First-principles data

iPrOH adsorbed on amorphous SiO2 with 2.1 OSiMe3 and 2.1 OH per nm², coverage 0.69 per nm², intact
functional: r2SCAN+rVV10
remark: distant slab atoms move, so it may depend on the cell's size; one small patch, and a learned potential made the glass; the surface is metastable, as it has a lower form
substrate deformation energy E_def,sub: 0.19 eV
E_def(adsorbate): 0.02 eV
E_int between the deformed adsorbate and surface: -1.06 eV
non-local van der Waals contribution to the adsorption energy: -0.32 eV